At the HSE06 level, delafossite AgScO2 (R-3m) shows a theoretical direct gap E_g^dir of 4.15 eV.